{"formula": "LaSn2", "sg": "P-3m1", "case": "lattice parameters set to SrSn2 values", "xc": "DFT-HSE06", "theoretical band gap [eV]": 0.00}